H-terminated Si(110) with an additional 3.2 H per nm², recoil ejection of SiH3 from the surface, kick along the outward normal to the group SiH3 as a whole, which has 1 Si-Si bond to the surface and whose Si lies 0.91 Å below the highest atom, 1.25 nm² cell at 0 K by r²SCAN => length of its Si-Si bond to the surface (before the kick) 2.35 Å, average intra-group Si-H bond length before the kick 1.49 Å, Σq_Bader of the group before the kick 0.06 e